Calculated properties

With PET-OMat-S (machine-learned potential), we obtain for the (010) surface of Al4P3As (space group Cm) (3.9 Å film) a surface formation energy of 0.66 J/m2.